DFT results

compound	system	method	length of the Cd–S bond to the leaving group [angstrom]	magnitude of the imaginary frequency ν‡ [cm⁻¹]
transition state for hydrolytic cleavage of the Cd-S bond of the Cd(OH)(H₂O)₂-SH cluster of CdS under acid attack by H₃O⁺ in water	3 further explicit waters, etchant at 1 mol/L, hydrolysis; at this point: 2 Cd-O bonds form and Cd-S breaks	B3LYP-D4/C-PCM	3.284	74